Calculated properties

## La2MoO6 [I41/acd]
r2SCAN results
remark: without LO-TO splitting
highest-frequency Γ mode without LO–TO splitting: 916 cm^-1